r²SCAN gives AlZn6Pd2 (space group C2/m, No. 12) an Al quadrupolar coupling magnitude of 10.2 MHz and a highest-frequency Al NQR line of 3.04 MHz.
r²SCAN predicts that ZnCu5Ge (space group C2/c, No. 15) has a Ge quadrupolar coupling magnitude of 56.3 MHz and a highest-frequency Ge NQR line of 9.16 MHz.
r²SCAN predicts that Ga2RbCsAs2O7 (space group Imm2, No. 44) has a Rb quadrupolar coupling magnitude of 21.8 MHz, a highest-frequency Rb NQR line of 11.1 MHz, an EFG Vzz (Ga) of -2.79 ×10²¹ V/m², a gallium electric field gradient (EFG) asymmetry parameter of 0.73, a Ga quadrupolar coupling magnitude of 11.5 MHz and a highest-frequency Ga NQR line of 6.27 MHz.
r²SCAN gives Pt9Ca2Sr (space group R-3m, No. 166) a Ca quadrupolar coupling magnitude of 0.341 MHz and a highest-frequency Ca NQR line of 0.073 MHz.